Task: estimate the r2SCAN+rVV10 result for one N atom on free-standing graphene with a divacancy whose 4 rim atoms each carry one H (where it lands) (remark: an electronic state is unsure).
Answer: size of the largest atomic moment that opposes the main one (in its PAW sphere) 0.16 μB and size of the largest atomic moment (in its PAW sphere) 0.56 μB